First-principles data

## monoclinic Ir5RhSi4 (C2/m, No. 12)
DFT-r2SCAN results
formation enthalpy: -0.7 eV per atom

## tetragonal Co2Pt2IrAl (P4mm, No. 99)
TPSS results
remark: doubtful: it includes the strain energy of another functional's geometry
formation enthalpy: -0.2 eV per atom

## monoclinic KNaTeBr2Cl4 (C2, No. 5)
DFT-PBEsol results
formation enthalpy: -1.2 eV per atom

## Ti6TaAlC4 (P-6m2)
DFT (LDA) results
remark: doubtful: it includes the strain energy of another functional's geometry
formation enthalpy: -0.7 eV per atom

## hexagonal Sc3Sn (P63/mmc, No. 194)
PET-OMat-S (machine-learned potential) results
formation enthalpy: -0.5 eV per atom

## trigonal NbPt2S5Se (P3m1, No. 156)
HSE06+D3(BJ) results
formation enthalpy: -0.7 eV per atom

## trigonal LaMnNbO6 (P312, No. 149)
r²SCAN+rVV10 results
formation enthalpy: -3.0 eV per atom

## tetragonal CaNiRuGe2 (I-4m2, No. 119)
SCAN results
remark: doubtful: it includes the strain energy of another functional's geometry
formation enthalpy: -0.6 eV per atom